Simulation summary

compound  space group  case  theory  remark  result
Ga3PAs2  Pmm2, #25  -  PET-OMat-S+D3(BJ) (machine-learned potential)  -  volume per atom 22.0 Å³/atom
Ga2Ni3Mn  P-3m1, #164  under biaxial strain of -1.5% in the (0001) plane  PBEsol+DMFT  -  largest paramagnetic-state d-shell local moment at long times 3.446 μ_B; maximum instantaneous local moment of a d shell 3.616 μ_B
Ca4SSe3  Cmmm, #65  under biaxial strain of -3.6% in the (001) plane  r2SCAN meta-GGA  -  εs 10.5
Bi2Sb2STe5  R3m  -  rVV10  -  formation energy from the elements -0.20 eV atom⁻¹
Zn2SiO4  I-42m  -  AM05+U  -  harmonic mean of the directional hole effective masses 2.130 m_e; modulus of rigidity (Hill average) 42.73 GPa; aggregate Young's modulus Y (VRH) 113.5 GPa; elastic stiffness coefficient c11 143.4 GPa; elastic stiffness coefficient c12 84.11 GPa
MgZn3STe3  R3m  -  DFT-LDA  -  CBM effective mass 0.10 m_e
GaAu3Ca2  Pmm2, #25  -  optB86b-vdW  doubtful  near-Fermi-level density of states (DOS, window half-width ≈ 0.2 eV) 0.495 states/eV per atom
AuY2Ge  Amm2, #38  -  DFT-LDA  doubtful: it includes the strain energy of another functional's geometry  formation energy from the elements -0.93 eV atom⁻¹
AlB2P2As  I-4m2, #119  under biaxial strain of -1% in the (001) plane  r2SCAN meta-GGA  -  strain perpendicular to the (001) plane 0.545 %
Nb2ZrTiSi2  I4mm, #107  -  DFT (PBEsol)  -  lowest optical phonon frequency at Γ (imaginary shown as negative) 136.1 cm^-1
NbWCuAl3  R3m  -  HSE06 hybrid DFT  -  near-Fermi-level density of states (DOS, window half-width ≈ 0.2 eV) 0.238 states/eV per atom
CaF2-type nickel disilicide  -  biaxially strained by +3.6% in the (111) plane, cell otherwise fixed  DFT (PBEsol)  without LO-TO splitting  highest phonon wavenumber at q = 0 (without LO–TO splitting) 305 cm^-1